DFT results

DFT (PBEsol) gives BeCdSn2As4 (beryllium cadmium tin arsenide) (space group I-4) a formation energy of -0.11 eV atom⁻¹. vdW-DF2 predicts that ordered Hf0.5Ti0.5Ni2 (space group F-43m) (remark: doubtful: it includes the strain energy of another functional's geometry) has a formation energy of -0.34 eV atom⁻¹. DFT-LDA gives the W-Ru-Al compound WRuAl2 (space group P4/mmm) a density of electronic states g(E) within roughly 0.2 eV on either side of the Fermi level of 0.731 states/eV per atom and a ⟨v_F⟩ of 4.502 10⁵ m/s. evGW0@PBEsol gives HfZrSnS6 (space group Cm) a theoretical band gap of 1.61 eV. r2SCAN meta-GGA gives Hg2Pb2TeSe3 (space group Fmm2) (remark: doubtful) a hole effective mass m_h* harmonically averaged over directions of 0.802 m0. DFT (PBEsol) gives V3Mo2Rh (space group P4/mmm) (on the lattice of Ta3Mo2Rh) a bulk resistivity × MFP, c direction of 18.55 10⁻¹⁶ Ω m². DFT (PBEsol) predicts that KLuSe2 (potassium lutetium selenide) (space group P-3m1) has a theoretical band gap of 1.84 eV. PET-OMat-S (machine-learned potential) gives TaRu5Si4 (tantalum ruthenium silicide) (space group P4/mmm) a volume of 13.3 Å³/atom. MS-B86bl gives the Au-Ni-Sn compound Au2NiSn (space group P4/mmm) a volume of 16.5 Å³/atom. r2SCAN meta-GGA predicts that Sn2Pb2SSe3 (space group R3m) (remark: doubtful: the gap is so narrow that the bands may be inverted) has a hole effective mass m_h* harmonically averaged over directions of 0.144 m0. r2SCAN meta-GGA gives GaAg3 (space group P-6m2) (on the lattice of AuAg3) a ρ(300 K) of 7.3 uOhm cm. r2SCAN+SOC predicts that InGa2AlP4 (indium gallium aluminum phosphide) (space group C2/m) (in the InGa2AlAs4 lattice) has a density of electronic states g(E) within roughly 0.2 eV on either side of the Fermi level of 0.317 states/eV per atom.